Calculated properties

r2SCAN meta-GGA run on SiC (silicon carbide) (P3m1, No. 156), Se replacing C (site 5 of 5), substituted fraction x = 1/20 finished: lattice constant a = 3.112 Å, lattice constant c = 12.75 Å, mean distance from the doped site to its 4 nearest neighbours = 2.314 Å, change in volume per atom = 3.623 %
DFT-LDA run on MnGa₂O₄ (manganese gallate) (C2/m, No. 12), (110) surface plane, 5.7 Å thick film (remark: not the ground state) finished: electron affinity = 4.4 eV
HSE06 hybrid DFT run on ThSi2-type yttrium disilicide, (110) surface plane, 13.8 Å thick film finished: calculated band gap = 0.0 eV [lab value: bulk YSi2 (phase not stated): band gap 0 eV (metallic, no gap)]
HSE06 hybrid DFT run on Ag₃AsO₄ (silver arsenate) (P4̄3n, No. 218) finished: density of states within about 0.4 eV of the Fermi level = 0.004 states/eV per atom